We ran DFT (r2SCAN) on RuScSb in P-62m and found that its Ru–Sb nearest-neighbor distance is 2.63 Å and its Sc–Sb nearest-neighbor distance is 2.90 Å.